compound	symmetry	method	result
Ba5Rh	Pmma	r2SCAN	n(Ba 5p) per atom summed over filled states 6.0; normalized first moment of the occupied Ba 5p projected density of states about EF -14.42 eV; n(Rh 4d) per atom summed over filled states 9.1; normalized first moment of the occupied Rh 4d projected density of states about EF -1.63 eV
C8H9Cl2NO4	#2	r2SCAN+rVV10	n(C 2p) per atom summed over filled states 2.5; C 2p-band center vs. VBM (occupied states) -5.61 eV; n(H 1s) per atom summed over filled states 0.6; H 1s-band center vs. VBM (occupied states) -6.09 eV; n(O 2p) per atom summed over filled states 4.6; O 2p-band center vs. VBM (occupied states) -4.25 eV
C6H18Cl2N18NiO4	#143	r2SCAN+rVV10	n(N 2p) per atom summed over filled states 3.6; N 2p-band center vs. VBM (occupied states) -5.59 eV; n(H 1s) per atom summed over filled states 0.5; H 1s-band center vs. VBM (occupied states) -7.71 eV; n(Cl 3p) per atom summed over filled states 3.5; Cl 3p-band center vs. VBM (occupied states) -2.81 eV
barium praseodymium tin sulfide (BaPrSn2S6)	#26	r2SCAN	n(S 3p) per atom summed over filled states 4.8; S 3p-band center vs. VBM (occupied states) -2.37 eV
tungsten ruthenium boride (W2RuB2)	#58	r2SCAN	n(W 5d) per atom summed over filled states 4.9; normalized first moment of the occupied W 5d projected density of states about EF -4.01 eV; n(Ru 4d) per atom summed over filled states 7.2; normalized first moment of the occupied Ru 4d projected density of states about EF -3.61 eV; n(B 2p) per atom summed over filled states 2.5; normalized first moment of the occupied B 2p projected density of states about EF -5.74 eV
Mg-Ag-Ga compound Mg12Ag2Ga5	#12	r2SCAN	n(Ag 4d) per atom summed over filled states 9.8; normalized first moment of the occupied Ag 4d projected density of states about EF -5.69 eV; n(Ga 4s) per atom summed over filled states 1.6; normalized first moment of the occupied Ga 4s projected density of states about EF -6.35 eV; n(Ga 4p) per atom summed over filled states 3.3; normalized first moment of the occupied Ga 4p projected density of states about EF -2.89 eV
U-Pt-Au compound UPt4Au	#216	r2SCAN	n(Au 5d) per atom summed over filled states 9.7; normalized first moment of the occupied Au 5d projected density of states about EF -3.98 eV
V-Fe-Sn compound V12FeSn3	#47	r2SCAN	n(V 3d) per atom summed over filled states 4.0; normalized first moment of the occupied V 3d projected density of states about EF -1.52 eV; n(Fe 3d) per atom summed over filled states 6.7; normalized first moment of the occupied Fe 3d projected density of states about EF -2.55 eV; n(Sn 5s) per atom summed over filled states 1.3; normalized first moment of the occupied Sn 5s projected density of states about EF -8.66 eV
Zr5Si3Sb	P63/mcm	r2SCAN	n(Zr 4d) per atom summed over filled states 3.2; normalized first moment of the occupied Zr 4d projected density of states about EF -2.02 eV; n(Si 3p) per atom summed over filled states 3.0; normalized first moment of the occupied Si 3p projected density of states about EF -2.62 eV; n(Sb 5s) per atom summed over filled states 1.4; normalized first moment of the occupied Sb 5s projected density of states about EF -10.52 eV
potassium copper scandium fluoride (KCuScF6)	#5	r2SCAN+U	n(F 2p) per atom summed over filled states 5.7; F 2p-band center vs. VBM (occupied states) -2.63 eV
Ba6Bi2NF	#225	r2SCAN+rVV10	n(N 2p) per atom summed over filled states 4.7; normalized first moment of the occupied N 2p projected density of states about EF -2.69 eV; n(F 2p) per atom summed over filled states 5.6; normalized first moment of the occupied F 2p projected density of states about EF -7.95 eV
molybdenum manganese indium carbide (MoMnInC)	#164	r2SCAN	n(In 5p) per atom summed over filled states 2.2; normalized first moment of the occupied In 5p projected density of states about EF -3.98 eV; n(C 2p) per atom summed over filled states 3.2; normalized first moment of the occupied C 2p projected density of states about EF -5.50 eV
terbium aluminum germanide (Tb2Al3Ge4)	#64	r2SCAN	n(Ge 4p) per atom summed over filled states 2.9; normalized first moment of the occupied Ge 4p projected density of states about EF -3.54 eV
lithium cerium sulfide (LiCe5S8)	#82	r2SCAN	n(Ce 5d) per atom summed over filled states 1.7; n(Ce 4f) per atom summed over filled states 1.2; Ce 4f-band center vs. VBM (occupied states) -0.30 eV; n(S 3p) per atom summed over filled states 4.6; S 3p-band center vs. VBM (occupied states) -3.16 eV
hafnium zirconium copper germanide (Hf2ZrCu4Ge4)	#71	r2SCAN	n(Hf 5d) per atom summed over filled states 3.2; normalized first moment of the occupied Hf 5d projected density of states about EF -3.14 eV; n(Zr 4d) per atom summed over filled states 3.2; normalized first moment of the occupied Zr 4d projected density of states about EF -2.64 eV; n(Cu 3d) per atom summed over filled states 9.7; normalized first moment of the occupied Cu 3d projected density of states about EF -4.18 eV
Sc8CO3N3	R-3m	r2SCAN	n(N 2p) per atom summed over filled states 4.2; normalized first moment of the occupied N 2p projected density of states about EF -4.30 eV
LaGaBi2	P6/mmm	r2SCAN+rVV10	n(La 5d) per atom summed over filled states 2.1; n(La 4f) per atom summed over filled states 0.2; normalized first moment of the occupied La 4f projected density of states about EF -1.23 eV; n(Ga 4s) per atom summed over filled states 1.1; normalized first moment of the occupied Ga 4s projected density of states about EF -6.41 eV; n(Ga 4p) per atom summed over filled states 2.0
InV(BF4)F2	#1	r2SCAN+U+rVV10	n(B 2p) per atom summed over filled states 0.8; B 2p-band center vs. VBM (occupied states) -10.08 eV; n(F 2p) per atom summed over filled states 5.6; F 2p-band center vs. VBM (occupied states) -6.86 eV
ordered CdGeAs0.5P1.5	#5	r2SCAN	n(Cd 4d) per atom summed over filled states 10; Cd 4d-band center vs. VBM (occupied states) -8.51 eV; n(Ge 4s) per atom summed over filled states 1.3; Ge 4s-band center vs. VBM (occupied states) -9.88 eV; n(Ge 4p) per atom summed over filled states 2.4; n(As 4s) per atom summed over filled states 1.7
ScTiNiCu	F-43m	r2SCAN	n(Cu 3d) per atom summed over filled states 9.7; normalized first moment of the occupied Cu 3d projected density of states about EF -3.64 eV
La-Rh-Pd compound La3Rh8Pd	#166	r2SCAN	n(Pd 4d) per atom summed over filled states 9.2; normalized first moment of the occupied Pd 4d projected density of states about EF -3.11 eV
strontium calcium selenide (Sr5CaSe6)	#12	r2SCAN+rVV10	n(Se 4p) per atom summed over filled states 5.5; Se 4p-band center vs. VBM (occupied states) -1.24 eV
KCaP3O9	#188	r2SCAN	n(K 3p) per atom summed over filled states 6.0; K 3p-band center vs. VBM (occupied states) -10.77 eV; n(P 3p) per atom summed over filled states 1.1; P 3p-band center vs. VBM (occupied states) -5.65 eV; n(O 2p) per atom summed over filled states 5.1; O 2p-band center vs. VBM (occupied states) -2.82 eV
manganese rhodium silicide (Mn3Rh4Si)	#139	r2SCAN	n(Mn 3d) per atom summed over filled states 5.5; normalized first moment of the occupied Mn 3d projected density of states about EF -2.61 eV; n(Rh 4d) per atom summed over filled states 8.5; normalized first moment of the occupied Rh 4d projected density of states about EF -2.76 eV; n(Si 3p) per atom summed over filled states 2.8; normalized first moment of the occupied Si 3p projected density of states about EF -4.45 eV